Simulation summary

Crystal; Space group; System; Method; Bulk modulus [GPa]; measured
Ta2CrMn; Fm-3m; -; SevenNet-l3i5 (machine-learned potential); 259; -
Pd; -; -; GFN1-xTB (tight binding); 150; bulk modulus 195 GPa
La4 P2 S1 Sb1; P2/m, monoclinic; -; PET-OMAD-S (machine-learned potential); 70; -
NbPd6Cu; Cmmm; Cmmm order; PET-OMat-S (machine-learned potential); 167; -
S2 Sc2 Se1; R-3m, rhombohedral; -; r²SCAN+D3(BJ); 41; -
Co1 Pt3; Pm-3m, cubic; -; PET-OMat-S (machine-learned potential); 215; -
Be2 Hg2 Mg1 S5; I-4m2, tetragonal; -; DFT-PBEsol; 72; -
Pb4 S1 Se1 Te2; P4/mmm, tetragonal; -; SevenNet-l3i5 (machine-learned potential); 40; -